DFT results

ωB97X-D3(BJ) predicts that gaseous P(NMe2)⁻ (doublet, anion of: (dimethylamido)phosphorus) has a Hirshfeld charge on the P atom of -0.63 e, a Hirshfeld charge on the dimethylamido ligand of -0.37 e, a Hirshfeld spin population on the P atom of 0.80 and a Hirshfeld spin population on the dimethylamido ligand of 0.20.

ωB97X-D3(BJ) gives gaseous PO(OMe)⁻ (doublet, anion of: methoxooxophosphorus) a Hirshfeld charge on the P atom of -0.16 e, a Hirshfeld charge on the lone O on the central P of -0.51 e, a Hirshfeld charge on the methoxo ligand of -0.33 e, a Hirshfeld spin population on the P atom of 0.69, a Hirshfeld spin population on the lone O on the central P of 0.21 and a Hirshfeld spin population on the methoxo ligand of 0.10.

ωB97X-D3(BJ) gives gaseous PCl2(OSiMe3) (name: dichloro(trimethylsiloxy)phosphine) a Hirshfeld charge on the P atom of 0.28 e, a Hirshfeld charge on each Cl atom of -0.11 e and a Hirshfeld charge on the trimethylsiloxo ligand of -0.07 e.

ωB97X-D3(BJ) predicts that gaseous PCl⁻ (doublet, anion of: phosphorus monochloride) has a Hirshfeld charge on the P atom of -0.66 e, a Hirshfeld charge on the Cl atom of -0.34 e, a Hirshfeld spin population on the P atom of 0.91 and a Hirshfeld spin population on the Cl atom of 0.09.